Crystal	Space group	System	Method	Remark	E_f [eV atom⁻¹]	experiment
PdB	Pnma	-	HSE06	-	-0.1	-
orthorhombic Pt₂Ag₅Au₅	#51	2 + 2 superlattice	LDA	doubtful: it includes the strain energy of another functional's geometry	0.0	-
cubic AuZn₂	#225	-	r2SCAN	-	-0.2	-
CaTlSeBr	R3m	-	rev-vdW-DF2	-	-1.5	-
trigonal HfTiCl₆	#162	-	HSE06+D3(BJ)	doubtful: it includes the strain energy of another functional's geometry	-1.9	-
delta1-MoN	-	-	RPA@r²SCAN	-	-0.3	MoN (phase not stated): formation enthalpy = -0.369 eV/atom
tetragonal ScPtPdZn	#119	-	vdW-DF-cx	doubtful: it includes the strain energy of another functional's geometry	-1.0	-
orthorhombic BaAg₂Al	#63	-	WC	doubtful: it includes the strain energy of another functional's geometry	-0.2	-
rutile WO2	P42/mnm	-	PBEsol	-	-2.0	WO2 (P21/c): formation enthalpy = -589.9 kJ/mol, or -2.038 eV/atom (298 K)
tetragonal Mn₂PtNi₃	#123	-	OFR2	doubtful: it includes the strain energy of another functional's geometry	-0.1	-
rock-salt InSe	-	-	SG4	-	-0.4	InSe (rhombohedral, R3m): formation enthalpy = -118 kJ/mol (298 K)
Hf2V2FeRuNi2	Pmm2	2 + 2 superlattice	PBEsol	-	-0.3	-
MgAu2Ga	P63/mmc	-	r2SCAN	-	-0.4	-
hexagonal BiInO₃	#194	-	LDA	doubtful: it includes the strain energy of another functional's geometry	-1.7	-
HfZrAl3	Cc	2 + 2 superlattice	BEEF-vdW	-	-0.5	-
orthorhombic Pd₃CuAgSb	#47	1 + 1 superlattice	PET-MAD-S 1.6 (machine-learned potential)	-	-0.2	-
hexagonal Ba₂PtCuSb₂	#187	-	BLYP	doubtful: it includes the strain energy of another functional's geometry	-0.9	-
rhombohedral CsBrCl₂	#166	-	HSE06	-	-1.1	-
monoclinic Y₂AuPb	#11	-	OFR2	doubtful: it includes the strain energy of another functional's geometry	-0.8	-
Cu2InGaO4	R-3m	2 + 2 superlattice	vdW-DF2	doubtful: it includes the strain energy of another functional's geometry	-1.4	-
HfRuGe	Pnma	-	vdW-DF3-opt2	doubtful: it includes the strain energy of another functional's geometry	-0.7	-
CrFeIr2	Pmm2	1 + 1 superlattice	optB88-vdW	doubtful: it includes the strain energy of another functional's geometry	-0.2	-
D019 Ti3Sn	P63/mmc	-	LDA	doubtful: it includes the strain energy of another functional's geometry	-0.3	-
orthorhombic KRbTiCl₅	#47	1 + 1 superlattice	MACE-MPA-0 (machine-learned potential)	-	-1.9	-
tetragonal WMoRuRh	#123	4 + 4 superlattice	r2SCAN	-	0.0	-
tetragonal TiCo₃	#139	-	LDA	doubtful: it includes the strain energy of another functional's geometry	-0.3	-
orthorhombic Mn₄FeCoNi₂	#47	1 + 1 superlattice	PET-OMat-S (machine-learned potential)	-	0.0	-
rhombohedral Sc₄Au₂ZnAl	#166	-	MACE-MPA-0 (machine-learned potential)	-	-0.6	-
V2B3	Cmcm	-	AM05	doubtful: it includes the strain energy of another functional's geometry	-0.9	formation enthalpy = -82.5 kcal/mol (298 K)
tetragonal Bi₂VSbO₈	#82	1 + 1 superlattice	HSE06	-	-1.6	-
hexagonal Fr₂ZnCdAs₂	#187	1 + 1 superlattice	PBEsol	-	-0.3	-
IrPtAl2	R-3m	4 + 4 superlattice	PBEsol	-	-0.9	-